Calculated properties

Compound	Symmetry	System	Method	Calculated E_gap [eV]
Ba2CrSbO6	Fm-3m	-0.75% biaxial strain in the (111) plane	TASK	0.78
rhombohedral AlTe	R-3m	biaxially strained by +1.5% in the (0001) plane	GW (G₀W₀@PBEsol)	1.63